First-principles data

sapphire (Al2O3), C interstitial, net spin 0 μB at charge +4 and 1 μB at charge +3, in a metastable form at charge +4
functional: DFT-HSE06
remark: the same atoms are lower as another defect; an unsure charge correction
(4+/3+) defect level above the top of the valence band: 1.92 eV
(4+/3+) defect level below the bottom of the conduction band: 6.19 eV

α-GeSe (space group Pnma), P on Se's site
functional: HSE06 + a hydrogenic model with r²SCAN's band mass
remark: not checked against measurements
(0/1−) defect level above the top of the valence band: 0.04 eV
(0/1−) defect level below the bottom of the conduction band: 1.32 eV